Simulation summary

compound & system & theory & remark & shortest W-Al distance from the solute [Å] & shortest W-Cu distance from the solute [Å] & shortest W-Ti distance from the solute [Å] & Bader charge of the W solute [e] & Hirshfeld magnetic moment of the W solute [μB] & Voronoi volume of the W solute [Å³] \\
\hline
W substituting for Cu at the coincidence interface of Al-terminated θ-CuAl2(001) with TiN(001) & most stable site, one solute atom per 0.72 nm², matched at 1:4 surface cells, rotated by 0°, TiN strained by 0.3% and 0.3% & DFT-r2SCAN & an idealized interface, with no sites tried inside the TiN & 2.51 & 2.56 & 3.35 & -4.43 & 0.00 & 13.6 \\